Simulation summary

the Boltzmann equation for a metal (on r2SCAN's electron-phonon coupling, with PBEsol's spin-orbit correction) gives LuScTe₂ (No. 164) (spin-orbit: if heavy) a phonon-limited electrical resistivity at 300 K (r2SCAN, including any spin-orbit correction) of 48.77 uOhm cm, a phonon-limited resistivity at 300 K along the most conductive direction (r2SCAN, with any spin-orbit correction) of 34.33 uOhm cm, a maximum-to-minimum directional resistivity ratio from r2SCAN with any spin-orbit coupling correction of 1.80, an electronic mean free path ℓ at T = 300 K from r²SCAN, with any spin–orbit coupling correction included of 4.4 nm, an electron mean free time in the Drude model at 300 K of 9.8 fs and a 300 K resistivity of 8-nm-wide square nanowires from r2SCAN, corrected for spin-orbit interaction where applicable of 45.6 uOhm cm.
the Boltzmann equation for a metal (on r2SCAN's electron-phonon coupling, with PBEsol's spin-orbit correction) predicts that WTcSiP (Pmm2) (spin-orbit: if heavy) has a phonon-limited electrical resistivity at 300 K (r2SCAN, including any spin-orbit correction) of 21.87 uOhm cm, a phonon-limited resistivity at 300 K along the most conductive direction (r2SCAN, with any spin-orbit correction) of 18.97 uOhm cm, a maximum-to-minimum directional resistivity ratio from r2SCAN with any spin-orbit coupling correction of 1.48, an electronic mean free path ℓ at T = 300 K from r²SCAN, with any spin–orbit coupling correction included of 6.7 nm, a r2SCAN Drude scattering time τ of electrons at 300 K, including any SOC correction of 10.3 fs and an electrical resistivity of a square nanowire 8 nm wide at 300 K of 31.6 uOhm cm.
phonons alone in r2SCAN, at 300 K predicts that Nb₅Ga₂Si (No. 140) (spin-orbit: if heavy) has a phonon-limited electrical resistivity at 300 K (r2SCAN, including any spin-orbit correction) of 41.80 uOhm cm and an electronic mean free path ℓ at T = 300 K from r²SCAN, with any spin–orbit coupling correction included of 5.0 nm.
the Boltzmann equation for a metal (on r2SCAN's electron-phonon coupling, with PBEsol's spin-orbit correction) predicts that LiAg₄Au₄ (No. 139) (spin-orbit: if heavy) has a phonon-limited electrical resistivity at 300 K (r2SCAN, including any spin-orbit correction) of 5.58 uOhm cm, a phonon-limited resistivity at 300 K along the most conductive direction (r2SCAN, with any spin-orbit correction) of 5.16 uOhm cm, a maximum-to-minimum directional resistivity ratio from r2SCAN with any spin-orbit coupling correction of 1.29, an electronic mean free path ℓ at T = 300 K from r²SCAN, with any spin–orbit coupling correction included of 24.0 nm, a r2SCAN Drude scattering time τ of electrons at 300 K, including any SOC correction of 21.0 fs and a 300 K resistivity of 8-nm-wide square nanowires from r2SCAN, corrected for spin-orbit interaction where applicable of 19.2 uOhm cm.
the Boltzmann equation for a metal (on r2SCAN's electron-phonon coupling, with PBEsol's spin-orbit correction) predicts that TaMo2N (P4/nmm) (spin-orbit: if heavy) has a phonon-limited electrical resistivity at 300 K (r2SCAN, including any spin-orbit correction) of 13.25 uOhm cm, a phonon-limited resistivity along the most conductive direction at 300 K of 9.60 uOhm cm, a ratio of the resistivity along the least conductive direction to that along the most conductive of 5.73, an electronic mean free path ℓ at T = 300 K from r²SCAN, with any spin–orbit coupling correction included of 15.8 nm, a r2SCAN Drude scattering time τ of electrons at 300 K, including any SOC correction of 15.6 fs and a 300 K resistivity of 8-nm-wide square nanowires from r2SCAN, corrected for spin-orbit interaction where applicable of 24.6 uOhm cm.
phonons alone in r2SCAN, at 300 K predicts that TiBeGe (No. 194) (spin-orbit: if heavy) has a phonon-limited electrical resistivity at 300 K (r2SCAN, including any spin-orbit correction) of 18.46 uOhm cm and an electronic mean free path ℓ at T = 300 K from r²SCAN, with any spin–orbit coupling correction included of 15.4 nm.
phonons alone in r2SCAN, at 300 K gives Zr₂CH₂ (No. 164) (spin-orbit: if heavy) a phonon-limited electrical resistivity at 300 K (r2SCAN, including any spin-orbit correction) of 8.04 uOhm cm and an electronic mean free path ℓ at T = 300 K from r²SCAN, with any spin–orbit coupling correction included of 26.6 nm.
phonons alone in r2SCAN, at 300 K predicts that YCuSi (P63/mmc) (spin-orbit: if heavy) has a phonon-limited electrical resistivity at 300 K (r2SCAN, including any spin-orbit correction) of 46.16 uOhm cm and an electronic mean free path ℓ at T = 300 K from r²SCAN, with any spin–orbit coupling correction included of 8.4 nm.
phonons alone in r2SCAN, at 300 K gives Sc₂TcAl (No. 225) (spin-orbit: if heavy) a phonon-limited electrical resistivity at 300 K (r2SCAN, including any spin-orbit correction) of 14.91 uOhm cm and an electronic mean free path ℓ at T = 300 K from r²SCAN, with any spin–orbit coupling correction included of 8.4 nm.
the Boltzmann equation for a metal (on r2SCAN's electron-phonon coupling, with PBEsol's spin-orbit correction) predicts that Pt3Zn2Ga (P4/mmm) (spin-orbit: if heavy) has a phonon-limited electrical resistivity at 300 K (r2SCAN, including any spin-orbit correction) of 6.86 uOhm cm, a phonon-limited resistivity along the most conductive direction at 300 K of 5.67 uOhm cm, a ratio of the resistivity along the least conductive direction to that along the most conductive of 1.35, an electronic mean free path ℓ at T = 300 K from r²SCAN, with any spin–orbit coupling correction included of 22.1 nm, a r2SCAN Drude scattering time τ of electrons at 300 K, including any SOC correction of 15.7 fs and a 300 K resistivity of 8-nm-wide square nanowires from r2SCAN, corrected for spin-orbit interaction where applicable of 20.2 uOhm cm.
the Boltzmann equation for a metal (on r2SCAN's electron-phonon coupling, with PBEsol's spin-orbit correction) gives CaIn2Te3 (P-3m1) (spin-orbit: if heavy) a phonon-limited electrical resistivity at 300 K (r2SCAN, including any spin-orbit correction) of 199.86 uOhm cm, a phonon-limited resistivity along the most conductive direction at 300 K of 136.19 uOhm cm, a ratio of the resistivity along the least conductive direction to that along the most conductive of 22.57, an electronic mean free path ℓ at T = 300 K from r²SCAN, with any spin–orbit coupling correction included of 3.6 nm, a r2SCAN Drude scattering time τ of electrons at 300 K, including any SOC correction of 5.4 fs and a 300 K resistivity of 8-nm-wide square nanowires from r2SCAN, corrected for spin-orbit interaction where applicable of 169.5 uOhm cm.
phonons alone in r2SCAN, at 300 K predicts that rocksalt ZrP (spin-orbit: if heavy) has a phonon-limited electrical resistivity at 300 K (r2SCAN, including any spin-orbit correction) of 26.81 uOhm cm and an electronic mean free path ℓ at T = 300 K from r²SCAN, with any spin–orbit coupling correction included of 3.8 nm.
phonons alone in r2SCAN, at 300 K gives Sc₂SiSe (No. 63) (spin-orbit: if heavy) a phonon-limited electrical resistivity at 300 K (r2SCAN, including any spin-orbit correction) of 33.34 uOhm cm and an electronic mean free path ℓ at T = 300 K from r²SCAN, with any spin–orbit coupling correction included of 6.9 nm.
phonons alone in r2SCAN, at 300 K gives NiCuAl₄ (No. 123) (spin-orbit: if heavy) a phonon-limited electrical resistivity at 300 K (r2SCAN, including any spin-orbit correction) of 5.05 uOhm cm and an electronic mean free path ℓ at T = 300 K from r²SCAN, with any spin–orbit coupling correction included of 17.4 nm.
phonons alone in r2SCAN, at 300 K gives Zr₂ZnSi₂As₂ (No. 115) (spin-orbit: if heavy) a phonon-limited electrical resistivity at 300 K (r2SCAN, including any spin-orbit correction) of 22.01 uOhm cm and an electronic mean free path ℓ at T = 300 K from r²SCAN, with any spin–orbit coupling correction included of 15.7 nm.
the Boltzmann equation for a metal (on r2SCAN's electron-phonon coupling, with PBEsol's spin-orbit correction) predicts that IrSn (P-62m) (spin-orbit: if heavy) has a phonon-limited electrical resistivity at 300 K (r2SCAN, including any spin-orbit correction) of 7.01 uOhm cm, a phonon-limited resistivity at 300 K along the most conductive direction (r2SCAN, with any spin-orbit correction) of 2.54 uOhm cm, a maximum-to-minimum directional resistivity ratio from r2SCAN with any spin-orbit coupling correction of 23.07, an electronic mean free path ℓ at T = 300 K from r²SCAN, with any spin–orbit coupling correction included of 22.5 nm, an electron mean free time in the Drude model at 300 K of 24.3 fs and a 300 K resistivity of 8-nm-wide square nanowires from r2SCAN, corrected for spin-orbit interaction where applicable of 4.4 uOhm cm.
the Boltzmann equation for a metal (on r2SCAN's electron-phonon coupling, with PBEsol's spin-orbit correction) gives Ta₄C₃ (No. 194) (spin-orbit: if heavy) a phonon-limited electrical resistivity at 300 K (r2SCAN, including any spin-orbit correction) of 32.83 uOhm cm, a phonon-limited resistivity at 300 K along the most conductive direction (r2SCAN, with any spin-orbit correction) of 26.24 uOhm cm, a maximum-to-minimum directional resistivity ratio from r2SCAN with any spin-orbit coupling correction of 2.51, an electronic mean free path ℓ at T = 300 K from r²SCAN, with any spin–orbit coupling correction included of 8.7 nm, a r2SCAN Drude scattering time τ of electrons at 300 K, including any SOC correction of 16.2 fs and a 300 K resistivity of 8-nm-wide square nanowires from r2SCAN, corrected for spin-orbit interaction where applicable of 48.7 uOhm cm.
the Boltzmann equation for a metal (on r2SCAN's electron-phonon coupling, with PBEsol's spin-orbit correction) gives MgHfH₄ (No. 166) (spin-orbit: if heavy) a phonon-limited electrical resistivity at 300 K (r2SCAN, including any spin-orbit correction) of 17.21 uOhm cm, a phonon-limited resistivity along the most conductive direction at 300 K of 11.48 uOhm cm, a ratio of the resistivity along the least conductive direction to that along the most conductive of 807.71, an electronic mean free path ℓ at T = 300 K from r²SCAN, with any spin–orbit coupling correction included of 15.6 nm, a r2SCAN Drude scattering time τ of electrons at 300 K, including any SOC correction of 19.8 fs and a 300 K resistivity of 8-nm-wide square nanowires from r2SCAN, corrected for spin-orbit interaction where applicable of 21.7 uOhm cm.
the Boltzmann equation for a metal (on r2SCAN's electron-phonon coupling, with PBEsol's spin-orbit correction) predicts that In₄Te₂Se₃ (No. 164) (spin-orbit: if heavy) has a phonon-limited electrical resistivity at 300 K (r2SCAN, including any spin-orbit correction) of 64.60 uOhm cm, a phonon-limited resistivity at 300 K along the most conductive direction (r2SCAN, with any spin-orbit correction) of 45.53 uOhm cm, a maximum-to-minimum directional resistivity ratio from r2SCAN with any spin-orbit coupling correction of 8.71, an electronic mean free path ℓ at T = 300 K from r²SCAN, with any spin–orbit coupling correction included of 5.2 nm, a r2SCAN Drude scattering time τ of electrons at 300 K, including any SOC correction of 5.9 fs and a 300 K resistivity of 8-nm-wide square nanowires from r2SCAN, corrected for spin-orbit interaction where applicable of 63.8 uOhm cm.
phonons alone in r2SCAN, at 300 K predicts that TiGeAs (No. 129) (spin-orbit: if heavy) has a phonon-limited electrical resistivity at 300 K (r2SCAN, including any spin-orbit correction) of 23.65 uOhm cm and an electronic mean free path ℓ at T = 300 K from r²SCAN, with any spin–orbit coupling correction included of 7.6 nm.
the Boltzmann equation for a metal (on r2SCAN's electron-phonon coupling, with PBEsol's spin-orbit correction) gives CsAu₂Zn (No. 166) (spin-orbit: if heavy) a phonon-limited electrical resistivity at 300 K (r2SCAN, including any spin-orbit correction) of 25.92 uOhm cm, a phonon-limited resistivity along the most conductive direction at 300 K of 17.88 uOhm cm, a ratio of the resistivity along the least conductive direction to that along the most conductive of 14.44, an electronic mean free path ℓ at T = 300 K from r²SCAN, with any spin–orbit coupling correction included of 8.6 nm, a r2SCAN Drude scattering time τ of electrons at 300 K, including any SOC correction of 9.1 fs and a 300 K resistivity of 8-nm-wide square nanowires from r2SCAN, corrected for spin-orbit interaction where applicable of 29.5 uOhm cm.
phonons alone in r2SCAN, at 300 K predicts that BaGa4 (I4/mmm) (spin-orbit: if heavy) has a phonon-limited electrical resistivity at 300 K (r2SCAN, including any spin-orbit correction) of 21.58 uOhm cm and an electronic mean free path ℓ at T = 300 K from r²SCAN, with any spin–orbit coupling correction included of 10.0 nm.
phonons alone in r2SCAN, at 300 K predicts that LiPd₂Ag₂ (No. 194) (spin-orbit: if heavy) has a phonon-limited electrical resistivity at 300 K (r2SCAN, including any spin-orbit correction) of 3.75 uOhm cm and an electronic mean free path ℓ at T = 300 K from r²SCAN, with any spin–orbit coupling correction included of 34.1 nm.
the Boltzmann equation for a metal (on r2SCAN's electron-phonon coupling, with PBEsol's spin-orbit correction) gives Mg₄IrPd (No. 97) (spin-orbit: if heavy) a phonon-limited electrical resistivity at 300 K (r2SCAN, including any spin-orbit correction) of 8.00 uOhm cm, a phonon-limited resistivity at 300 K along the most conductive direction (r2SCAN, with any spin-orbit correction) of 6.50 uOhm cm, a maximum-to-minimum directional resistivity ratio from r2SCAN with any spin-orbit coupling correction of 2.29, an electronic mean free path ℓ at T = 300 K from r²SCAN, with any spin–orbit coupling correction included of 18.2 nm, a r2SCAN Drude scattering time τ of electrons at 300 K, including any SOC correction of 20.9 fs and a 300 K resistivity of 8-nm-wide square nanowires from r2SCAN, corrected for spin-orbit interaction where applicable of 23.8 uOhm cm.
phonons alone in r2SCAN, at 300 K predicts that NbMo2 (I4/mmm) (spin-orbit: if heavy) has a phonon-limited electrical resistivity at 300 K (r2SCAN, including any spin-orbit correction) of 4.50 uOhm cm and an electron mean free path λ (300 K) of 20.5 nm.
phonons alone in r2SCAN, at 300 K predicts that ScCoAl₂ (No. 63) (spin-orbit: if heavy) has a phonon-limited electrical resistivity at 300 K (r2SCAN, including any spin-orbit correction) of 26.83 uOhm cm and an electronic mean free path ℓ at T = 300 K from r²SCAN, with any spin–orbit coupling correction included of 4.8 nm.
phonons alone in r2SCAN, at 300 K gives Zr2As3Se (P4mm) (spin-orbit: if heavy) a phonon-limited electrical resistivity at 300 K (r2SCAN, including any spin-orbit correction) of 21.02 uOhm cm and an electronic mean free path ℓ at T = 300 K from r²SCAN, with any spin–orbit coupling correction included of 10.5 nm.
the Boltzmann equation for a metal (on r2SCAN's electron-phonon coupling, with PBEsol's spin-orbit correction) gives ordered Hf₀.₅Zr₀.₅B₂ (No. 191) (spin-orbit: if heavy) a phonon-limited electrical resistivity at 300 K (r2SCAN, including any spin-orbit correction) of 5.47 uOhm cm, a phonon-limited resistivity along the most conductive direction at 300 K of 5.04 uOhm cm, a ratio of the resistivity along the least conductive direction to that along the most conductive of 1.31, an electronic mean free path ℓ at T = 300 K from r²SCAN, with any spin–orbit coupling correction included of 44.8 nm, a r2SCAN Drude scattering time τ of electrons at 300 K, including any SOC correction of 43.8 fs and a 300 K resistivity of 8-nm-wide square nanowires from r2SCAN, corrected for spin-orbit interaction where applicable of 27.8 uOhm cm.
phonons alone in r2SCAN, at 300 K gives Ni3Si (Pm-3m) (spin-orbit: if heavy) a phonon-limited electrical resistivity at 300 K (r2SCAN, including any spin-orbit correction) of 36.36 uOhm cm and an electronic mean free path ℓ at T = 300 K from r²SCAN, with any spin–orbit coupling correction included of 9.5 nm.
phonons alone in r2SCAN, at 300 K gives Na5Ca2LaN2 (R-3m) (spin-orbit: if heavy) a phonon-limited electrical resistivity at 300 K (r2SCAN, including any spin-orbit correction) of 6.77 uOhm cm and an electronic mean free path ℓ at T = 300 K from r²SCAN, with any spin–orbit coupling correction included of 31.7 nm.
the Boltzmann equation for a metal (on r2SCAN's electron-phonon coupling, with PBEsol's spin-orbit correction) gives Ta₃Ru₂ (No. 83) (spin-orbit: if heavy) a phonon-limited electrical resistivity at 300 K (r2SCAN, including any spin-orbit correction) of 109.17 uOhm cm, a phonon-limited resistivity at 300 K along the most conductive direction (r2SCAN, with any spin-orbit correction) of 64.34 uOhm cm, a maximum-to-minimum directional resistivity ratio from r2SCAN with any spin-orbit coupling correction of 2.60, an electronic mean free path ℓ at T = 300 K from r²SCAN, with any spin–orbit coupling correction included of 1.5 nm, a r2SCAN Drude scattering time τ of electrons at 300 K, including any SOC correction of 3.6 fs and a 300 K resistivity of 8-nm-wide square nanowires from r2SCAN, corrected for spin-orbit interaction where applicable of 71.3 uOhm cm.
phonons alone in r2SCAN, at 300 K gives NaCa2C6S2 (R3m) (spin-orbit: if heavy) a phonon-limited electrical resistivity at 300 K (r2SCAN, including any spin-orbit correction) of 10.21 uOhm cm and an electronic mean free path ℓ at T = 300 K from r²SCAN, with any spin–orbit coupling correction included of 29.9 nm.